LDA gives tetragonal AlBiO2S in P4mm, #99 an average high-frequency dielectric constant of 6.902, a directionally averaged long-wavelength refractive index of 2.627, a birefringence Δn (ne − no) of -0.424 and a wavenumber of the lowest-lying optical phonon at the Brillouin zone centre (negative if imaginary) of 133.8 1/cm.
r2SCAN gives tetragonal Pt3PdIr4 in I4/mmm, #139 (on the lattice of Co4PdPt3) a wavenumber of the lowest-lying optical phonon at the Brillouin zone centre (negative if imaginary) of 96.26 1/cm.
PBEsol predicts that hexagonal Al2CuAgO4 in P-6m2, #187 (+1% biaxial strain in the (0001) plane) has a strain energy of 1.820 meV per atom and a mean in-plane stress σ∥ (positive = tensile) of 3.431 GPa.
MS2 gives rhombohedral Ir3Ca2Si in R-3m, #166 a near-Fermi-level density of states (DOS, window half-width ≈ 0.2 eV) of 0.656 states/eV per atom.
r²SCAN+SOC predicts that hexagonal CaMg3 in P6_3/mmc, #194 (on the lattice of Mg3Y) has a theoretical electronic band gap of 0.0 eV.
PET-OMat-S (machine-learned potential) predicts that tetragonal Al3Ni2Mo in P4/mmm, #123 has a G_Hill of 67.90 GPa, an isotropic Young's modulus in the Voigt–Reuss–Hill (VRH) scheme of 179.6 GPa, a C11 of 234.0 GPa, a C12 of 137.9 GPa, a C13 of 147.5 GPa and a C33 of 192.4 GPa.
TM gives orthorhombic SnAlMg6 in Amm2, #38 a mean atomic volume of 21 Å^3/atom.
HSEsol+SOC predicts that Ta2PtAl3 in P63/mmc has a mean atomic volume of 15 Å^3/atom.